Calculated properties

[r2SCAN meta-GGA] monoclinic HfO2 in P21/c, S on O's site next to a vacancy of O, charge -2, on the O site with 3 Hf at 2.04 to 2.14 Å (remark: such values missed their lab check): O 1s binding energy shift relative to defect-free bulk in the initial-state approximation (single atom 2.5 Å from the defect centre) = -0.19 eV, O 1s binding energy shift relative to defect-free bulk in the initial-state approximation (single atom 2.7 Å from the defect centre) = -0.67 eV, O 1s binding energy shift relative to defect-free bulk in the initial-state approximation (single atom 2.8 Å from the defect centre) = -0.34 eV, O 1s binding energy shift relative to defect-free bulk in the initial-state approximation (single atom 3.1 Å from the defect centre) = -0.45 eV, O 1s binding energy shift relative to defect-free bulk in the initial-state approximation (single atom 3.2 Å from the defect centre) = -0.60 eV, O 1s binding energy shift relative to defect-free bulk in the initial-state approximation (single atom 3.3 Å from the defect centre) = -0.17 eV
[r2SCAN meta-GGA] monoclinic zirconia in P21/c, complex of Hf replacing Zr and Mg replacing Zr, charge 0 (remark: such values missed their lab check): O 1s binding energy shift relative to defect-free bulk in the initial-state approximation (single atom 3.0 Å from the defect centre) = -0.10 eV, O 1s binding energy shift relative to defect-free bulk in the initial-state approximation (single atom 3.1 Å from the defect centre) = -0.05 eV, initial-state O 1s core-level shift (CLS, binding-energy scale) from the perfect lattice for one atom in the shell 3.7 Å from the defect center, ranked 3rd of the shell's 3 site classes by decreasing value = -0.09 eV, initial-state ΔEB(O 1s) w.r.t. perfect crystal (one atom at r = 3.7 Å from defect center, 2nd highest value of 3 site types at this r) = 1.87 eV, initial-state O 1s BE shift vs. pristine bulk (one atom at 3.7 Å from the defect center, highest-valued of 3 distinct environments there) = 2.24 eV
[r2SCAN meta-GGA] ordered Hf0.5Zr0.5O2 in Pc, complex of Al replacing Zr and La replacing Zr, polar orthorhombic phase, Hf and Zr in alternate (001) planes, charge -2 (remark: such values missed their lab check): O 1s binding energy shift relative to defect-free bulk in the initial-state approximation (single atom 4.1 Å from the defect centre) = -0.59 eV
[r2SCAN meta-GGA] alpha-Al2O3 in R-3c, Ga on Al's site next to Zr on Al's site, charge +1 (remark: such values missed their lab check): initial-state O 1s core-level binding-energy shift relative to the perfect crystal, averaged over 3 atoms 1.5 Å from the defect center = 0.68 eV, initial-state O 1s core-level binding-energy shift relative to the perfect crystal, averaged over 3 atoms 2.8 Å from the defect center = 0.64 eV, initial-state O 1s core-level binding-energy shift relative to the perfect crystal, averaged over 3 atoms 2.9 Å from the defect center = 0.86 eV